Within LDA, Rb₂TaNbO₆ (space group No. 160) is found to have a cell volume per atom of 12.7 A^3/atom. Sc₄Ag₄Al₃Ga (space group No. 44) was studied in HSE06, where its electronic DOS in a window of about ±0.4 eV centered on the Fermi energy equals 0.508 states/eV per atom. Within evGW0@r2SCAN, BaAs2O4 (space group R-3m) is found to have a calculated lowest direct band-gap energy E_dir of 3.985 eV. Within PBEsol, Al₄PBiSb₂ (space group No. 115) is found to have a me* of 0.09 m_e. Within rigid-ion Morse (force field), BaSr₂Ca₂O₅ (space group No. 12) is found to have a bulk modulus B of 82 GPa. Within vdW-DF2, MgCdPbZnSe₄ (space group No. 82) (uniaxially strained by +2% along [110]) is found to have a cell volume per atom of 31.8 A^3/atom. TaNi5 (space group P-62m) (-4.5% uniaxial strain along [0001]) was studied in EAM (force field), where its min. optical phonon freq. at Γ (imag. as negative) equals 148.8 cm⁻¹. Within rev-vdW-DF2, AgCuAlIn3 (space group I212121) (remark: doubtful: it includes the strain energy of another functional's geometry) is found to have an alloy formation enthalpy from the P4/mmm parent compounds AgCuIn₄ and AgCuAl₄ of 40.98 meV per atom. Cs₂AuAlH₆ (space group No. 8) was studied in HSE06, where its calculated lowest direct band-gap energy E_dir equals 5.030 eV, its directionally averaged hole effective mass (harmonic mean) equals 1.519 m_e, its Hill shear modulus equals 3.35 GPa, its E_VRH equals 8.73 GPa, its ν_VRH equals 0.302 and its polycrystalline longitudinal elastic wave velocity vl equals 1.783 km/s. TaIrGe (space group No. 189) was studied in PBEsol, where its formation enthalpy equals -0.40 eV per atom. strontium metavanadate (SrV₂O₆) (space group No. 12) (under 4 GPa pressure) was studied in DD-r2SCANH, where its calculated band-gap energy equals 4.46 eV. CsRb₂I₃ (space group No. 164) was studied in r²SCAN, where its me* equals 0.35 m_e. Within PBEsol, MgTiZn (space group No. 129) is found to have a cell volume per atom of 17.2 A^3/atom. Within HSE06, ZrPtRuZn (space group F-43m) is found to have a cell volume per atom of 15.7 A^3/atom. Within r2SCAN+D3(BJ), Zr₂SnS₂Se₄ (space group No. 156) (+2.4% [112̄0] uniaxial strain, lateral dimensions fixed) (remark: without LO-TO splitting) is found to have a top zone-centre optical mode of 319 cm⁻¹. Within r²SCAN, ScGaAl₂O₆ (space group No. 160) is found to have a density ρ of 4.373 g/cm^3, an average nearest-neighbor distance of 1.914 Å, a unit-cell edge length a of 3.136 Å, a lattice constant c of 35.40 Å and an avg. NN distance at the Sc site (6 neighbors) of 2.101 Å.